Calculated properties

Calculations on ZrWC2 in No. 194 with r2SCAN meta-GGA yield a G of 208 GPa and a modulus of elasticity of 510 GPa. In the lab, Si2ON2 (Cmc21) shows a shear modulus of 92 GPa (ceramic, hot-pressed) and a Young's modulus of 220 GPa (ceramic, hot-pressed). Calculations on Si2ON2 in No. 44 with r2SCAN meta-GGA yield a G of 95 GPa and a modulus of elasticity of 227 GPa. Calculations on Ga4Ge9P10Te3 in No. 200 with r2SCAN+rVV10 yield a G of 44 GPa and a modulus of elasticity of 112 GPa. With r2SCAN meta-GGA, we obtain for MnRhPdGa in I-4m2 a G of 72 GPa and a modulus of elasticity of 189 GPa. Calculations on Ba3(PO4)2 in No. 166 with r2SCAN meta-GGA yield a G of 37 GPa and a modulus of elasticity of 97 GPa. With r2SCAN meta-GGA, we obtain for ZrTaO3F3 in No. 62 a G of 59 GPa and a modulus of elasticity of 150 GPa. With r2SCAN+U, we obtain for Cr8PaSn8As7O48 in No. 35 a G of 114 GPa and a modulus of elasticity of 290 GPa. Calculations on RaSnO3 in No. 194 with r2SCAN+rVV10 yield a G of 64 GPa and a modulus of elasticity of 163 GPa.